SrPd4CuSn2 in R-3m, No. 166 by DFT (r2SCAN) → absolute value of the nuclear quadrupole coupling constant of copper 7.24 MHz, highest Cu NQR frequency 3.62 MHz, main component Vzz of the EFG tensor at Sn 8.82 ×10²¹ V/m², Sn-site field-gradient asymmetry parameter 0.00
La2MnIr4Ge3 in P-4m2, No. 115 by DFT (r2SCAN) → absolute value of the nuclear quadrupole coupling constant of manganese 15.1 MHz, highest Mn NQR frequency 4.53 MHz
Hf2Ir5Ga in Pbam, No. 55 by DFT (r2SCAN) → absolute value of the nuclear quadrupole coupling constant of gallium 18.5 MHz, highest Ga NQR frequency 9.96 MHz
Na3LiZr2S6 in C2/m, No. 12 by DFT (r2SCAN) → absolute value of the nuclear quadrupole coupling constant of zirconium 0.624 MHz, highest Zr NQR frequency 0.169 MHz
Nb2VIr9 in P4/mmm, No. 123 by DFT (r2SCAN) → absolute value of the nuclear quadrupole coupling constant of vanadium 0.190 MHz, highest V NQR frequency 0.041 MHz
BaGdAuSe2S in Cmcm, No. 63 by r2SCAN+rVV10 → absolute value of the nuclear quadrupole coupling constant of gadolinium 149 MHz, highest Gd NQR frequency 80.9 MHz, main component Vzz of the EFG tensor at Se 18.5 ×10²¹ V/m², Se-site field-gradient asymmetry parameter 0.05, main component Vzz of the EFG tensor at S -6.62 ×10²¹ V/m², S-site field-gradient asymmetry parameter 0.89
BaMgPt2Ga in I-4m2, No. 119 by DFT (r2SCAN) → absolute value of the nuclear quadrupole coupling constant of magnesium 2.90 MHz, highest Mg NQR frequency 0.870 MHz
stannite-type copper magnesium tin sulfide by DFT (r2SCAN) → absolute value of the nuclear quadrupole coupling constant of magnesium 1.03 MHz, highest Mg NQR frequency 0.308 MHz, main component Vzz of the EFG tensor at Sn 0.25 ×10²¹ V/m², Sn-site field-gradient asymmetry parameter 0.00, main component Vzz of the EFG tensor at S 11.7 ×10²¹ V/m², S-site field-gradient asymmetry parameter 0.16